DFT results

Within PBEsol, MoSrF6 in I4/m, No. 87 is found to have an average volume per atom of 20.5 Å^3/atom.
Within MACE-MPA-0 (machine-learned potential), NiPt2V in F222, No. 22 is found to have an average volume per atom of 13.8 Å^3/atom.
Within PET-OMat-S (machine-learned potential), Al5Ni2Co2Rh in P4/mmm, No. 123 is found to have an average volume per atom of 12.2 Å^3/atom.
Within SevenNet-0 (machine-learned potential), W2TaZrC4 in P21/m, No. 11 is found to have an average volume per atom of 11.3 Å^3/atom.
SrPb3O4 in Pm-3m was studied in SCAN, where its average volume per atom equals 17.5 Å^3/atom.
HfZn2GeO6 in R3, No. 146 was studied in r²SCAN, where its average volume per atom equals 10.7 Å^3/atom.
Ag2CdGeSTe3 in Ama2 was studied in PET-OMat-S (machine-learned potential), where its average volume per atom equals 30.6 Å^3/atom.
MgYPd4Sn2 in C2/m was studied in r²SCAN, where its average volume per atom equals 18.1 Å^3/atom.